Computed values

CsTlHg₂Sb₂ [P3̄m1, No. 164]
functional: PBEsol
formation energy: -0.18 eV/atom